{"compound": "orthorhombic TlI(010)/tetragonal ZrO2(100) interface", "method": "r2SCAN+rVV10", "work of separation [J/m²]": 0.654, "shortest distance across [Å]": 2.74, "interface dipole [eV]": 0.263}
{"compound": "hexagonal CdSe(10-10)/tetragonal RbAgO(110) interface", "method": "r2SCAN+rVV10", "work of separation [J/m²]": 0.348, "shortest distance across [Å]": 2.18, "interface dipole [eV]": 1.26}